DFT results

DFT-HSE06 gives orthorhombic vanadium oxymonochloride in Pmmn a net moment of 0.67 μB/atom.
rev-vdW-DF2 predicts that monoclinic PdTeI2 in P21/m has a density of states within about 0.4 eV of the Fermi level of 0.230 states/eV per atom.
DFT-PBEsol gives a neutral C monovacancy (V_C) (next to 4 Ti and 2 W) in orthorhombic tungsten titanium carbide (WTiC2) in Pmm2 (32-atom supercell, referenced to the pure elements) a defect formation energy of 0.37 eV.
DFT-r2SCAN gives SiS2 in Pna21 a calculated band gap of 3.51 eV.
DFT-HSE06 predicts that the (001) facet of orthorhombic intermetallic ZrNb2Mo2 in Cmcm (9.3 Å thick film) has a calculated band gap of 0.00 eV.
rMS-RPBEl predicts that a 2D sheet of triclinic gold cobalt fluoride (AuCoF6) in P-1 (3L) has an electron affinity of 7.17 eV.
MS0 predicts that a (110)-oriented slab of intermetallic YScAuAg (ca. 10 Å thick, outermost silver exchanged for zinc) has a calculated band gap of 0.00 eV.
PET-OMat-S (machine-learned potential) gives the (100) surface of Rb2UO4 in I4/mmm (4.3 Å film) a surface energy of 0.45 J/m2.
SevenNet-0 (machine-learned potential) predicts that monoclinic intermetallic MnPt2Cu6 in C2/m (remark: not the ground state) has an energy of formation of -0.09 eV/atom.
r2SCAN+rVV10 gives Pb substituting for Li (site 2 of 5) in Li4TeO5 in P-1 (1 in 16) a substitution energy of 5.66 eV.
DFT-HSE06 gives Ir-site Fe (Fe_Ir) (site 5 of 5) in orthorhombic intermetallic Nb5Ir7 in Pmm2 (1 of 14 replaced) (remark: doubtful: the cell isn't fully relaxed) a substitution energy of 0.99 eV.
DFT-PBEsol predicts that triclinic copper(II) tantalate in P-1 (remark: doubtful) has a largest spin moment on one atom of 0.603 μB.
DFT-r2SCAN gives cubic intermetallic MoIr7 in Fm-3m a density of states within about 0.4 eV of the Fermi level of 0.751 states/eV per atom.
r2SCAN+SOC predicts that the (110) surface of VPt4 in I4/m (13.0 Å film) (remark: doubtful: it includes the strain energy of another functional's geometry) has a surface energy of 2.36 J/m2.
DFT-PBEsol gives the (100) facet of monoclinic lanthanum gallium silicide (La3GaSi) in P21/m (13.7 Å thick film) a mean distance to the nearest neighbour of 2.863 Å, a distance between the film's outermost nuclei of 12.79 Å and a shortest distance between two atoms of 2.503 Å.
WC predicts that Ga-site Pb (Pb_Ga) (4-fold site) in orthorhombic yttrium platinum gallium silicide (Y2Pt4Ga3Si) in C222 (1 of 9 replaced) has a density of states within about 0.4 eV of the Fermi level of 0.462 states/eV per atom.